DFT results

- H1 Lu1 O1 Se1 (space group P21/m, No. 11): HSE06 calculated VBM–CBM gap 3.1 eV